B-type CoSi$_2$/Si (1/3 B in plane 1, doping 2.5 × 10²⁰ cm⁻³); VASP (PBE); depth of the Fermi energy within the bands of the slab itself 0.00 eV; log10 of the n-type specific contact resistance -8.54 Ω cm²; log10 of the p-type specific contact resistivity -9.10 Ω cm²
type-A NiSi$_2$/Si interface with a doping concentration of 3 × 10²⁰ cm⁻³; our DFT code (r²SCAN); depth of the Fermi energy within the bands of the slab itself 0.00 eV; log10 of the n-type specific contact resistance -8.81 Ω cm²; log10 of the p-type specific contact resistivity -8.90 Ω cm²